Computed values

Crystal	Space group	Method	Theoretical electronic band gap [eV]
K2CeI2Cl4	C2/m	HSE06	2.2
KSrBeCl₅	C2/c, no. 15	HSE06	6.8